Calculations on Sc₃Se (space group Cmcm, #63) with AM05 (remark: doubtful: it includes the strain energy of another functional's geometry) yield a formation enthalpy of -0.84 eV atom⁻¹.
With PET-OMat-S+D3(BJ) (machine-learned potential), we obtain for Sb₂SSeTe (space group Pm, #6) a formation enthalpy of -0.26 eV atom⁻¹.
Calculations on δ-Pd₂Al₃ with MACE-MPA-0 (machine-learned potential) yield a formation enthalpy of -0.75 eV atom⁻¹.
With DFT-PBEsol, we obtain for VInO3 (space group R3c) a formation enthalpy of -1.93 eV atom⁻¹.